Simulation summary

the Sc-Ru-Cu compound Sc$_{3}$Ru$_{2}$Cu [P4/mmm] was studied in r²SCAN, where its electronic DOS at the Fermi energy equals 0.53 per eV per atom.
potassium nickel arsenide (K$_{2}$Ni$_{12}$As$_{7}$) [P$\bar{6}$] was studied in r²SCAN, where its electronic DOS at the Fermi energy equals 0.61 per eV per atom.
Within r²SCAN, scandium vanadium boride (Sc$_{2}$VB$_{6}$) [P6/mmm] is found to have an electronic DOS at the Fermi energy of 0.17 per eV per atom.
Within r²SCAN, SrPd2SbAs [I4/mmm] is found to have an electronic DOS at the Fermi energy of 0.40 per eV per atom.